Simulation summary

At the r²SCAN+U level, triclinic Li2MnC2O8 (P-1, #2) shows a calculated density of 2.82 g/cm^3 and an E_compound − E_competing phases of 94 meV per atom.
According to r²SCANh, orthorhombic AuCd2NaS4 (Cmmm, #65) has a calculated band gap of 0.55 eV.
At the r²SCAN+rVV10 level, orthorhombic SnMgSe (Imm2, #44) shows a volume of 28.9 A^3/atom.
At the HSE06 level, MgBe3O4 (Pmn21) shows a calculated direct gap E_g^dir of 7.75 eV, a calculated density of 3.04 g/cm^3 and an E_compound − E_competing phases of 72 meV per atom.